Computed values

Cl replacing S (Cl_{S}) in Zr2S (P-3m1) (site fraction 1/9) was studied in HSE06, where its density of states within about 0.4 eV of the Fermi level equals 0.355 states/eV per atom. Neutral Ge on the In site (Ge_{In}) in Sr5InGe2 (Fmmm) (32-site supercell) was studied in r²SCAN, where its density of states within about 0.4 eV of the Fermi level equals 0.667 states/eV per atom.